crystal, space group, method, remark, ΔE_f [eV atom⁻¹], experiment
RbGeP, R3m, DFT-LDA, -, -0.34, -
MgCdZn4Te6, Pmm2, GGA-PBEsol, -, -0.46, -
TiZrGe, P4/nmm, r2SCAN meta-GGA, -, -0.49, -
AlInSe2, C2/c, r²SCAN+rVV10, -, -0.79, -
tribarium silicate, I4/mcm, DFT-LDA, doubtful: it includes the strain energy of another functional's geometry, -3.24, -
Pt2PdAl, Fmmm, r2SCAN meta-GGA, -, -0.71, -
Yb2Ag3RuSi4, C222, PET-OMat-S (machine-learned potential), -, -0.44, -
RbMgSbI6, P312, r2SCAN meta-GGA, -, -1.11, -
SnSi6C, Pm, SOGGA, -, 0.21, -
CuSbS, Pmn21, HSE06 hybrid DFT, -, -0.11, -
AgHg2GaSe4, I-42m, optB88-vdW, doubtful: it includes the strain energy of another functional's geometry, -0.27, -
Ta3Sb, Pm-3n, GGA-PBEsol, -, -0.15, -
BeHgS2, I-42d, r2SCAN meta-GGA, -, -0.68, -
Ti2SnPb3O9, P4mm, MACE-MPA-0 (machine-learned potential), -, -2.16, -
SnLu4C2P, P-6m2, r2SCAN meta-GGA, -, -0.89, -
PbAgSb, F-43m, HSE06 hybrid DFT, doubtful: it includes the strain energy of another functional's geometry, 0.02, -
ZrNi2Zn3, P6/mmm, N12, -, -0.35, -
HfMo4Se9Te, P3m1, rVV10, -, -0.44, -
Mo5WN3, P3m1, MACE-MPA-0 (machine-learned potential), -, -0.20, -
LaV2Si2C, P4/mmm, GGA-PBEsol, -, -0.67, -
diiron boride, C2/m, r²SCAN+rVV10, -, -0.22, Fe2B (I4/mcm): formation enthalpy = -17 kcal/mol (298 K)
Pt2VS5Se, P3m1, rVV10, -, -0.56, -
Ga5HfSc2, I4mm, optB88-vdW, doubtful: it includes the strain energy of another functional's geometry, -0.49, -
Hf3ZrSe8, P2/m, DFT-LDA, doubtful: it includes the strain energy of another functional's geometry, -1.20, -